Formula & Symmetry & Method & Average volume per atom [A^3/atom] \\
\hline
K2AuVS4 & Fddd & r2SCAN+rVV10 & 25.4 \\
Er2Ni2Sn & P4/mbm & DFT-r2SCAN & 19.0 \\
Ni$_{3}$CuZn$_{4}$ & I4/mmm, no. 139 & DFT-r2SCAN & 11.8 \\
ScRuPtIn & F$\bar{4}$3m, no. 216 & DFT-r2SCAN & 16.7 \\